First-principles data

crystal, symmetry, system, theory, remark, result
Ga2In4P3As3, P3m1, "P-site Se (Se_P) (site 2 of 3), 1 in 9", PBEsol, -, cell parameter a 4.156 Å; lattice parameter c 20.29 Å; mean dopant–neighbour distance over the 4 closest atoms 2.665 Å; change in cell volume per atom 1.341 %
AlInZnO4, Imma, "In-site Cd (Cd_In), 1 in 4", PBEsol+U, -, total spin magnetic moment of the cell 1 μ_B; highest spin moment of any atom 0.160 μ_B
Na2KAsO4(100) surface, I-42m, 14.3 Å film, r2SCAN+D3(BJ)-ATM, -, electron affinity (EA) 2.65 eV
Mg2Au3, P-3m1, "neutral vacant Mg site (Vac_Mg), 30-atom cell", PBE, -, mean density of states in a window of roughly ±0.4 eV centred on E_F 0.311 states/eV per atom
NbMoB4, P6/mmm, "Ta substituting for Nb, 1 in 4", rev-vdW-DF2, -, mean density of states in a window of roughly ±0.4 eV centred on E_F 0.381 states/eV per atom
InBN2, P3m1, -, SCAN, -, calculated band gap 1.05 eV
AlZrC2, P4/mmm, -, PBEsol, -, V/N 11.5 A^3/atom
ZrTaVSi6, P2, -, PBE, -, ΔE_f -0.47 eV atom⁻¹
Cd2Zn2Te3Se, R3m, -, LDA, -, effective mass of electrons 0.06 mₑ
ordered Mg0.5Hg0.5Se0.25Te0.75, Pmm2, -, PBE, -, cell parameter a 4.596 Å; cell length b 9.202 Å; lattice parameter c 6.387 Å
Na4SeSO8, F222, -, r2SCAN+D3(BJ)-ATM, -, average high-frequency dielectric constant 2.288; mean long-wavelength refractive index 1.513
VInSe4, Pmn21, "freestanding sheet, 2 layers", PBE+D3(BJ), -, mean density of states in a window of roughly ±0.2 eV centred on E_F 0.496 states/eV per atom
cubic Y2O3, Ia-3, "neutral H interstitial, 40-atom cell", PBEsol, -, total spin magnetic moment of the cell 1 μ_B; highest spin moment of any atom 0.142 μ_B
GePbCSn, P3m1, -, PBEsol, -, V/N 23.2 A^3/atom
ordered MoS0.75Te1.25, Cm, "S-site Se (Se_S) (site 3 of 3), 1 in 6", LDA, doubtful: it includes the strain energy of another functional's geometry, substitution energy 0.57 eV
Ir3Ni3Pd2Si8, Cm, -, PBEsol, -, Ni–neighbour distance averaged over the 10 closest atoms 2.549 Å; Ir–neighbour distance averaged over the 10 closest atoms 2.597 Å